Calculated properties

GGA-PBEsol run on Sc2InGaO6 (R3, no. 146), (11-20) in-plane biaxial strain of -1% finished: me* = 0.46 mₑ
SevenNet-l3i5 (machine-learned potential) run on HfZrTi2O8 (Cm) finished: average volume per atom = 13.6 Å3/atom
PBE+U run on SrGdBi3 (Pnna) finished: average volume per atom = 33.8 Å3/atom
LDA run on GeBi2Sb2Te7 (P3m1, no. 156), (0001) in-plane biaxial strain of +2% finished: computed band gap = 0.15 eV
HSE06@PBE run on ordered W0.5Mo0.5Se2, nanosheet, uniaxial ε = +1.6% along the shortest lattice translation finished: computed minimum vertical band gap = 2.031 eV
GGA-PBE run on LaPdFeGe2 (F222, no. 22), (001) in-plane biaxial strain of -0.8% finished: net magnetic moment μ = 0.00 μ_B/atom
GGA-PBEsol run on YInN2 (R-3m, no. 166) finished: computed minimum vertical band gap = 1.034 eV
LDA run on BiSbSTe2 (R3m) finished: E_f = -0.25 eV atom⁻¹